* amorphous Al2O3 surface with an OH density of 7.2 nm⁻², reaction O-H* + MoOF4 → O-MoOF3* + HF at a full inhibitor layer of (dimethylamino)trimethylsilane (bound by SiMe3(NMe2) + H* → SiC3H9* + C2H7N; 2.7 per nm²), less one molecule per cell,, surface cell area 1.11 nm², p = 10 Pa: transition-state theory on HSE06-D3(BJ)//r²SCAN+rVV10 (remark: not checked against measurements; one patch of a glass that a learned potential made; the slab has a lower form; with estimated vibrations) log10 of the net rate per site in s⁻¹ at 250 °C, for this reaction in the absence of competing ones 4.2, log10 of the net rate per site in s⁻¹ at 400 °C, for this reaction in the absence of competing ones 4.1, log10 of the net rate per site in s⁻¹ at 550 °C, for this reaction in the absence of competing ones 3.7
* clean Mo(110), reaction [C5H7O2]* + Ru(tmm)(CO)3 → [C5H7O2]Ru(tmm)(CO)2* + CO (Ru(tmm)(CO)3 = tricarbonyl(trimethylenemethane)ruthenium) at a full inhibitor layer of acetylacetone (enol) (bound by Hacac → C5H7O2* + ½ H2; 3.3 per nm²), surface cell area 1.54 nm², p = 10 Pa: transition-state theory on optB88-vdW//r²SCAN+rVV10 (remark: not checked against measurements; a higher saddle may lie on the way; an unconfirmed saddle; with estimated vibrations) log10 of the net rate per site in s⁻¹ at 150 °C, for this reaction in the absence of competing ones -27.9, log10 of the net rate per site in s⁻¹ at 250 °C, for this reaction in the absence of competing ones -23.1, log10 of the net rate per site in s⁻¹ at 350 °C, for this reaction in the absence of competing ones -19.9
* bare TiN(100), reaction [C4H9S]* + ZrCl4 → Cl* + [C4H9S]ZrCl3* at a full inhibitor layer of butanethiol (bound by BuSH → C4H9S* + ½ H2; 5.6 per nm²), less one molecule per cell,, 1.78 nm² cell, gas at 10 Pa: transition-state theory on optB88-vdW//r²SCAN+rVV10 (remark: not checked against measurements; from a constrained structure, not a true saddle; in the adsorbed product the ligand only bridges to the surface; its electronic state is in doubt; other bonds change too; the reference layer relaxed to a lower form; with estimated vibrations) log10 of the net rate per site in s⁻¹ at 150 °C, for this reaction in the absence of competing ones -9.6, log10 of the net rate per site in s⁻¹ at 250 °C, for this reaction in the absence of competing ones -8.0, log10 of the net rate per site in s⁻¹ at 350 °C, for this reaction in the absence of competing ones -7.0
* amorphous SiO2 surface with an OH density of 4.1 nm⁻², reaction O-H* + MoO2Cl2 → O-MoO2Cl* + HCl at a full inhibitor layer of pyridine (bound by pyridine → pyridine*; 2.1 per nm²), less one molecule per cell,, surface cell area 1.45 nm², p = 10 Pa: transition-state theory on rev-vdW-DF2//r²SCAN+rVV10 (remark: not checked against measurements; one patch of a glass that a learned potential made; the slab has a lower form; with estimated vibrations) log10 of the net rate per site in s⁻¹ at 250 °C, for this reaction in the absence of competing ones -0.8, log10 of the net rate per site in s⁻¹ at 400 °C, for this reaction in the absence of competing ones -0.7, log10 of the net rate per site in s⁻¹ at 550 °C, for this reaction in the absence of competing ones -0.6
* amorphous Si3N4 with 4.3 NH2 and 4.3 NH per nm², reaction Ru(dmbd)(CO)3 → RuC9H10O3(NH2)* (in which the surface's Si-N bond parts, with what it took from the surface in brackets; Ru(dmbd)(CO)3 = tricarbonyl(2,3-dimethylbutadiene)ruthenium) at a full inhibitor layer of acetylacetone (enol) (bound by Hacac + NH2* → C5H7O2* + NH3; 3.4 per nm²), less one molecule per cell,, 1.16 nm² cell, gas at 10 Pa: transition-state theory on r²SCAN+rVV10 (remark: not checked against measurements; its edge-sharing tetrahedra may be unusually reactive; one patch of a glass that a learned potential made; the product can fall back, so it assumes a further step that takes 1 s; the slab has a lower form; with estimated vibrations) log10 of the net rate per site in s⁻¹ at 150 °C, for this reaction in the absence of competing ones -22.8, log10 of the net rate per site in s⁻¹ at 250 °C, for this reaction in the absence of competing ones -21.5, log10 of the net rate per site in s⁻¹ at 350 °C, for this reaction in the absence of competing ones -20.7
* amorphous HfO2 surface with an OH density of 6.7 nm⁻², reaction [I]* + HfCp(NMe2)3 → NMe2* + [I]Hf(C5H5)(NMe2)2 (HfCp(NMe2)3 = (cyclopentadienyl)tris(dimethylamido)hafnium) at a full inhibitor layer of iodoethane (bound by EtI → C2H5* + I*; 1.7 per nm²), less one molecule per cell,, surface cell area 1.19 nm², p = 10 Pa: transition-state theory on ωB97M-V//r²SCAN+rVV10 (remark: not checked against measurements; in the adsorbed product the ligand only bridges to the surface; one patch of a glass that a learned potential made; other bonds change too; with estimated vibrations) log10 of the net rate per site in s⁻¹ at 150 °C, for this reaction in the absence of competing ones -9.1, log10 of the net rate per site in s⁻¹ at 250 °C, for this reaction in the absence of competing ones -6.6, log10 of the net rate per site in s⁻¹ at 350 °C, for this reaction in the absence of competing ones -6.0
* clean W(110), reaction ethanedithiol → C2H5S2* + H* (ethanedithiol = 1,2-ethanedithiol), surface cell area 1.13 nm², p = 10 Pa: transition-state theory on optB88-vdW//r²SCAN+rVV10 (remark: r2SCAN+rVV10 missed its lab check on sticking probabilities; an upper limit; no saddle was found) log10 of the net rate per site in s⁻¹ at 150 °C, for this reaction in the absence of competing ones 4.4, log10 of the net rate per site in s⁻¹ at 250 °C, for this reaction in the absence of competing ones 4.4, log10 of the net rate per site in s⁻¹ at 350 °C, for this reaction in the absence of competing ones 4.3, log10 of the net rate per site in s⁻¹ at 450 °C, for this reaction in the absence of competing ones 4.3
* clean Ru(0001), reaction Hf(NEtMe)4 → Hf(NEtMe)3* + NEtMe* (Hf(NEtMe)4 = tetrakis(ethylmethylamido)hafnium) at a full inhibitor layer of ethanol (bound by EtOH → C2H5O* + ½ H2; 5.7 per nm²), surface cell area 1.57 nm², p = 10 Pa: transition-state theory on optB88-vdW//r²SCAN+rVV10 (remark: not checked against measurements; a product has no bond to the surface, and might desorb; an unconfirmed saddle; includes a rearrangement of the surface; the inhibitors move aside, over an unknown barrier; with estimated vibrations) log10 of the net rate per site in s⁻¹ at 150 °C, for this reaction in the absence of competing ones -24.0, log10 of the net rate per site in s⁻¹ at 250 °C, for this reaction in the absence of competing ones -20.8, log10 of the net rate per site in s⁻¹ at 350 °C, for this reaction in the absence of competing ones -18.5
* clean Pt(111), reaction Ru(tmm)(CO)3 → Ru(tmm)(CO)2* + CO* (Ru(tmm)(CO)3 = tricarbonyl(trimethylenemethane)ruthenium), surface cell area 1.07 nm², p = 10 Pa: transition-state theory on r²SCAN+rVV10 (remark: this method missed its lab check on sticking probabilities; its electronic state is in doubt; the adsorbed molecule has a nearly broken bond; the product can fall back, so it assumes a further step that takes 1 s) log10 of the net rate per site in s⁻¹ at 150 °C, for this reaction in the absence of competing ones 0.7, log10 of the net rate per site in s⁻¹ at 250 °C, for this reaction in the absence of competing ones 0.9, log10 of the net rate per site in s⁻¹ at 350 °C, for this reaction in the absence of competing ones 1.1, log10 of the net rate per site in s⁻¹ at 450 °C, for this reaction in the absence of competing ones 1.2
* amorphous InGaZnO4 surface with an OH density of 6.9 nm⁻², reaction Hf(NMe2)4 → Hf(NMe2)3* + NMe2* (Hf(NMe2)4 = tetrakis(dimethylamido)hafnium), surface cell area 1.16 nm², p = 10 Pa: transition-state theory on optB88-vdW//r²SCAN+rVV10 (remark: r2SCAN+rVV10 missed its lab check on sticking probabilities; a lower, reacted state exists; crowded by its periodic images; one patch of a glass that a learned potential made; the product can fall back, so it assumes a further step that takes 1 s; the saddle may be that of another motion; the slab has a lower form; with estimated vibrations) log10 of the net rate per site in s⁻¹ at 150 °C, for this reaction in the absence of competing ones -10.2, log10 of the net rate per site in s⁻¹ at 250 °C, for this reaction in the absence of competing ones -8.4, log10 of the net rate per site in s⁻¹ at 350 °C, for this reaction in the absence of competing ones -7.1, log10 of the net rate per site in s⁻¹ at 450 °C, for this reaction in the absence of competing ones -6.5
* disordered RuO2 adlayer on Ru(0001) with surface OH coverage of 3.8 per nm² (model of native RuOx on Ru), reaction O-[C3H9Si]* + Hf(NMe2)4 → O-Hf(NMe2)3* + [C3H9Si]NMe2 (Hf(NMe2)4 = tetrakis(dimethylamido)hafnium) at a full inhibitor layer of (dimethylamino)trimethylsilane (bound by SiMe3(NMe2) + H* → SiC3H9* + C2H7N; 2.5 per nm²), surface cell area 1.57 nm², p = 10 Pa: transition-state theory on optB88-vdW//r²SCAN+rVV10 (remark: not checked against measurements; a structure isn't fully relaxed; an upper limit; from a constrained structure, not a true saddle; its electronic state is in doubt; one patch of a glass that a learned potential made; the final products' energy is unknown; the true top may be higher; with estimated vibrations) log10 of the net rate per site in s⁻¹ at 150 °C, for this reaction in the absence of competing ones -24.8, log10 of the net rate per site in s⁻¹ at 250 °C, for this reaction in the absence of competing ones -21.1, log10 of the net rate per site in s⁻¹ at 350 °C, for this reaction in the absence of competing ones -18.5
* clean (001) surface of C54-TiSi2, reaction [C4H7O]* + Hf(NMe2)4 → NMe2* + [C4H7O]Hf(NMe2)3* (Hf(NMe2)4 = tetrakis(dimethylamido)hafnium) at a full inhibitor layer of butanal (bound by butanal → C4H7O* + H*; 3.8 per nm²), surface cell area 1.57 nm², p = 10 Pa: transition-state theory on rev-vdW-DF2//r²SCAN+rVV10 (remark: not checked against measurements; from a constrained structure, not a true saddle; other bonds change too; the product can fall back, so it assumes a further step that takes 1 s; the slab has a lower form; with estimated vibrations) log10 of the net rate per site in s⁻¹ at 150 °C, for this reaction in the absence of competing ones -22.1, log10 of the net rate per site in s⁻¹ at 250 °C, for this reaction in the absence of competing ones -21.5, log10 of the net rate per site in s⁻¹ at 350 °C, for this reaction in the absence of competing ones -21.1
* clean Cu(111), reaction HfCp(NMe2)3 → Hf(C5H5)(NMe2)2* + NMe2* (HfCp(NMe2)3 = (cyclopentadienyl)tris(dimethylamido)hafnium) at a full inhibitor layer of butanethiol (bound by BuSH → C4H9S* + ½ H2; 6.1 per nm²), less one molecule per cell,, surface cell area 1.48 nm², p = 10 Pa: transition-state theory on optB88-vdW//r²SCAN+rVV10 (remark: not checked against measurements; a surface atom is drawn up, over an unknown barrier; from a constrained structure, not a true saddle; its electronic state is in doubt; the final products' energy is unknown; with estimated vibrations) log10 of the net rate per site in s⁻¹ at 150 °C, for this reaction in the absence of competing ones -38.9, log10 of the net rate per site in s⁻¹ at 250 °C, for this reaction in the absence of competing ones -32.5, log10 of the net rate per site in s⁻¹ at 350 °C, for this reaction in the absence of competing ones -28.2